LiRaSb in P6₃/mmc | r²SCAN | r2SCAN gap without the coupling: 1.25 eV
alpha-Mg₃Bi₂ | r²SCAN | r2SCAN gap without the coupling: 0.28 eV; vs experiment: Mg3Bi2 (amorphous): optical gap = 0.42 eV (film, annealed at 200 K, 40.4 at.% Bi, optical absorption)